{"formula": "NH* + O* → OH* + N* on TaSi2 (10-12), Si-terminated surface", "xc": "harmonic transition-state theory on rev-vdW-DF2", "remark": "this method missed its lab check on barriers; the surface itself rearranges", "common logarithm of the rate constant of the forward reaction in s⁻¹ per site, at 200 °C and unit coverages": 1.3, "common logarithm of the rate constant of the forward reaction in s⁻¹ per site, at 300 °C and unit coverages": 3.4, "common logarithm of the rate constant of the forward reaction in s⁻¹ per site, at 400 °C and unit coverages": 4.8, "common logarithm of the rate constant of the back reaction in s⁻¹ per site, at 300 °C and unit coverages": 11.4}
{"formula": "cubic Si", "sg": "Fd-3m", "case": "Cu_i at the 90° Shockley partial, Burgers vector 1/6⟨112⟩, line along ⟨110⟩, glide plane (111), core structure: glide set, with the single-period reconstruction, one defect per 15.4 Å of line", "xc": "DFT-r2SCAN", "remark": "this method missed its lab check; the clean core has a lower form, which was corrected for", "defect–dislocation binding energy at EF = EV + 0.08 eV, positive for attraction [eV]": 0.43, "defect–dislocation binding energy at EF = EV + 0.59 eV, positive for attraction [eV]": 0.69}
{"formula": "monoclinic Ga2O3", "case": "silver incorporated on the gallium sublattice, Ga site with O coordination number 6 and average bond distance 2.00 Å, supercell moment 0 μB for charge +2, 1 μB for charge +1", "xc": "DFT-r2SCAN", "remark": "one charge would lose its carrier to a band; from an extrapolated curve; such values missed their lab check", "reorganization energy in charge state +2, from the optimized geometry of charge state +1 [eV]": 0.58, "Huang–Rhys factor on the q = +2 potential energy surface, starting from the q = +1 structure": 12}
{"formula": "monoclinic indium gallium zinc oxide (InGaZnO4)", "sg": "P2/m", "case": "lithium incorporated on the zinc sublattice, Ga and Zn ordered in rows, charge +1, spin 1, about C1 symmetry", "xc": "r2SCAN on HSE06 geometries", "sum of Ga atomic spin populations [electrons]": -0.04, "sum of In atomic spin populations [electrons]": -0.01, "sum of Li atomic spin populations [electrons]": -0.01, "sum of O atomic spin populations [electrons]": 2.00, "sum of Zn atomic spin populations [electrons]": 0.06}
{"formula": "gaseous Ir(NH2)", "case": "name: amidoiridium", "xc": "ωB97X-D3(BJ)", "vibrational zero-point energy [eV]": 0.653}
{"formula": "the gas-phase reaction RuHCl2 → RuCl + HCl", "xc": "ωB97M(2)//PBE0-D3(BJ)", "remark": "not checked against measurements; spin-orbit coupling is treated only roughly", "298 K reaction enthalpy [kJ mol⁻¹]": 199.6}
{"formula": "an isolated pair of neutral Ar and Pt atoms", "case": "lowest electronic state found, relative to the separate atoms", "xc": "scalar-relativistic MP2", "remark": "not checked against measurements", "interatomic potential at 0.4 Å [eV]": 3774.2, "interatomic potential at 0.45 Å [eV]": 2665.2, "interatomic potential at 0.5 Å [eV]": 1927.0, "interatomic potential at 0.6 Å [eV]": 1077.4, "interatomic potential at 0.7 Å [eV]": 636.7, "interatomic potential at 0.8 Å [eV]": 379.3}
{"formula": "cubic Mo", "sg": "Im-3m", "case": "freestanding nanowire (growth direction [110], diameter 0.79 nm), 14 atoms per unit cell", "xc": "PBEsol on rescaled r2SCAN geometries", "remark": "not checked against measurements", "E − E_bulk per atom at 0 K [eV/atom]": 1.691, "energy relative to bulk, normalised to the nominal surface area (T = 0 K) [J/m²]": 3.47}
{"formula": "reaction SiH3SiHSiH3* → SiH3SiH* + SiH3* on Mo/Si-terminated tetragonal MoSi2(110)", "xc": "r2SCAN+rVV10//rev-vdW-DF2", "remark": "the same calculation in rev-vdW-DF2 missed its lab check; an adsorbate has partly split", "energy barrier for the surface reaction from the adsorbed initial state [eV]": 0.47}
{"formula": "amorphous HfO2 surface with an OH density of 6.7 nm⁻²", "case": "HfCl4 adsorbed on a full inhibitor layer of aniline (bound by aniline + OH* → C6H6N* + H2O; 4.2 per nm²), less one molecule per cell,, simulation cell cross-section 1.19 nm²", "xc": "transition-state theory on HSE06-D3(BJ)//r2SCAN+rVV10", "remark": "not checked against measurements; it binds more strongly between the inhibitors; one patch of a glass that a learned potential made; rates may be too high at low temperature; with estimated vibrations", "activation energy for molecular desorption from the Arrhenius equation at 250 °C [eV]": 0.87, "lg(k_des/s⁻¹), molecular desorption, T = 150 °C": 8.3, "lg(k_des/s⁻¹), molecular desorption, T = 250 °C": 10.2, "lg(k_des/s⁻¹), molecular desorption, T = 350 °C": 11.6}
{"formula": "asymmetrical [110] tilt boundary (-6 6 5)∥(1 -1 -3) (34.3° misorientation) in NiAl with the CsCl structure", "xc": "r2SCAN + Landauer transport", "remark": "this method missed its lab check on pure metals' clean boundaries; a lower structure may exist", "resistance–area product (RA) [fΩ m²]": 0.876, "average reflection probability R for electrons incident from the (-6 6 5) grain [%]": 49.1, "average reflection probability R for electrons incident from the (1 -1 -3) grain [%]": 46.5, "Landauer conductance divided by cross-sectional area [×10¹⁵ S/m²]": 0.5456}
{"formula": "amorphous In2O3 (a-In2O3)", "case": "O atom (bonded to 3 In; 2.81 Å from the defect) at interstitial H (charge -1; as H on metal; nearest metals In at 1.9 Å, In at 2.0 Å, In at 2.8 Å, In at 2.8 Å and In at 3.3 Å)", "xc": "LAK on r2SCAN geometries", "remark": "such values missed their lab check; a learned potential made the glass; usually not the lowest form at this charge", "¹⁷O quadrupolar coupling constant C_Q [MHz]": 3.34}
{"formula": "Ruddlesden-Popper Sr2TiO4 with 1 Sr replaced by La and 1 Ti replaced by Sc per 4 formula units", "case": "lowest arrangement found, stress-free, space group P1, the ideal Ruddlesden-Popper cell's axes a ≤ b", "xc": "DFT (LDA)", "remark": "the same calculation in r2SCAN+rVV10 missed its lab check; the cell is polar, so this may be a frozen ferroelectric's response", "soft-mode frequency along the a axis [cm⁻¹]": 137, "soft TO mode frequency for E ∥ b [cm⁻¹]": 70, "soft phonon frequency for polarization along c [cm⁻¹]": 218, "Δε_soft/ε_ion along a": 0.43, "fraction of the b-axis ionic permittivity due to the soft mode": 0.12, "ratio of the soft-mode dielectric strength to the ionic permittivity along c": 0.13}
{"formula": "clean Ru(0001) surface", "case": "Si atom (in Cl3Si; bonded to 3 Cl, and to 2 Ru of the surface) of reacted SiCl4 (split into Cl3Si (on Ru) and Cl (on Ru)), areal coverage of 0.99 per square nanometer", "xc": "r2SCAN ΔSCF on r2SCAN+rVV10 geometries", "remark": "its lab check passed, but had no case like this; other products may be lower", "silicon 2p3/2 electron binding energy below the Fermi level after calibration against a single experimental peak [eV]": 101.39}
{"formula": "cubic intermetallic IrAl", "sg": "Pm-3m", "case": "bound P–vacancy pair, with the vacancy on the Al site,, P coordinated by 8 Ir and 6 Al", "xc": "RPBE on rescaled r2SCAN geometries", "remark": "not checked against measurements; the real crystal is probably full of vacancies, unlike this ideal one; the small cell strains the interstitial, raising its energy", "vacancy trapping energy of interstitial phosphorus neglecting zero-point energy (positive when trapping is favorable) [eV]": 4.00, "P–vacancy binding energy (relative to interstitial P, positive for attraction, with r2SCAN ZPE correction) [eV]": 4.06}
{"formula": "cubic Cu", "sg": "Fm-3m", "case": "interstitial chlorine atom", "xc": "RPBE + defect scattering theory", "dρ_0/dc (c → 0) [μΩ cm per at.%]": 7.97}
{"formula": "bare Co(0001) surface", "case": "ordered monolayer of the alkyne C14H26 (R-C≡CH → RCC* + ½ H2, R = dodecyl), coverage 3.81 molecules nm⁻², 1 per surface cell", "xc": "optB88-vdW on rev-vdW-DF2 geometries", "remark": "not checked against measurements; uncertain by about 0.2 μB", "change in slab spin moment due to the molecular overlayer (ferromagnetic state) [μB per molecule]": -1.6}
{"formula": "amorphous In-Ga-Zn oxide (In:Ga:Zn = 4:2:3)", "case": "Ga atom (bonded to 4 O; 3.65 Å from the defect) at an O vacancy holding one H (charge -1; as H on metal; the missing O was bonded to 2 In and 1 Ga; nearest metals Ga at 1.7 Å, In at 2.1 Å, Zn at 2.7 Å, In at 3.4 Å and Zn at 3.5 Å)", "xc": "DFT-r2SCAN", "remark": "not checked against measurements; a learned potential made the glass; it may ionize in a larger cell; metals trap two of the electrons, and in HSE06 such forms are almost never as stable as charge +1; includes a lasting rearrangement of the glass; without the cell's charged background, about 0.2 eV higher per unit of positive charge; with the core hole its sign may differ", "initial-state contribution to the Ga 1s binding energy shift from the average over Ga atoms in the defect-free film [eV]": 0.22, "initial-state Ga 1s core-level binding energy shift relative to the same atom in the defect-free structure [eV]": 0.03}
{"formula": "bare Ru(0001) versus methylated amorphous SiO2 (a model of SiOCH), with 2.8 Si-CH3 and 1.4 OH per nm²", "case": "initial uptake of RuO4 after the inhibitor acetic acid (100 Pa; a layer with a one-molecule gap in each cell wherever it stays, which leaves SiOCH with none), precursor at 10 Pa", "xc": "transition-state theory on r2SCAN+rVV10 (no better than guessing on published processes)", "remark": "this method missed its lab check on sticking probabilities; first steps on ideal surfaces, not a film's selectivity; one patch of a glass that a learned potential made; the slab may have a lower form; this approach missed its lab check on selectivity; uptake on Ru(0001) is rough; uptake on SiOCH may be too low", "decadic logarithm of the uptake rate ratio r(Ru(0001))/r(SiOCH) at 150 °C": 13.2, "decadic logarithm of the uptake rate ratio r(Ru(0001))/r(SiOCH) at 250 °C": 11.5, "decadic logarithm of the uptake rate ratio r(Ru(0001))/r(SiOCH) at 350 °C": 10.2}
{"formula": "adsorbed SiCl4 on clean TiC(100)", "case": "undissociated, 0.82 molecules/nm²", "xc": "r2SCAN+rVV10", "min. d(Cl–Ti), adsorbate Cl to surface Ti [Å]": 2.61, "min. d(Si–C), adsorbate Si to surface C [Å]": 1.83, "maximum change in Si–Cl bond length upon adsorption [Å]": 0.187}
{"formula": "TiO2(101) (anatase, clean surface)", "case": "ordered monolayer of the alcohol C18H38O (R-OH → RO* + H*, R = octadecyl, H* on a surface anion)", "xc": "r2SCAN+rVV10 on rev-vdW-DF2 geometries", "remark": "not checked against measurements; a small difference, which magnifies errors; at one density or more, protons moved, so the layer isn't quite the equation's product", "reaction energy ΔEr per molecule inserted into the monolayer (from 2.58 to 3.45 molecules/nm², negative if downhill) [eV]": -2.3, "reaction energy ΔEr per molecule inserted into the monolayer (from 3.45 to 5.17 molecules/nm², negative if downhill) [eV]": -2.7}
{"formula": "rhombohedral lithium tantalum oxide (LiTaO3)", "sg": "R3c", "case": "LiNbO3 structure, under uniaxial tensile stress along [10-1-1]", "xc": "DFT-r2SCAN", "σ_true (tension, ε = 10%) [GPa]": 10.5, "σ_true (tension, ε = 12.5%) [GPa]": 9.21}
{"formula": "Si30C10O55H30 model of organosilicate glass (SiCOH) with a methyl-to-silicon ratio of 1:3", "case": "one NH3 molecule, at the bottleneck of one simulation cell, centered 2.13 Å from the nearest atom of the unperturbed glass, shortest guest–host contact H···O 1.85 Å", "xc": "rev-vdW-DF2 on r2SCAN+rVV10 geometries", "remark": "not checked against measurements; the glass is a bond-switching model; what the saddle joins is unconfirmed; a lower path may be missing; the top is approximate, as no saddle converged", "permeation energy barrier ΔE_perm (top of the easiest pathway through the glass, with the free gas as zero) [eV]": 0.23, "overall diffusion barrier along the optimal minimum-energy path (MEP) through the glass, referenced to the lowest-energy site [eV]": 0.65}
{"formula": "phosphosilicate glass with one P to eight Si (modelled as Si32P4O74)", "case": "reaction Si-O + HBr → Si-Br + H-O of one molecule with one Si-O bond, at one 1.61 Å bond picked as typical, with the attacked Si bonded to 4 O, and the leaving O to 2 Si at an angle of 158° to the bond", "xc": "r2SCAN+rVV10", "remark": "this method missed its lab check on reaction energies; the glass is a bond-switching model", "energy change on reaction, starting from the free gas and the gas-free glass (negative when favoured) [eV]": 0.66}